GGA-PBEsol gives CaPbSn2O6 [Fm-3m, No. 225] an energy relative to the Pmm2 structure of 27.90 meV/atom.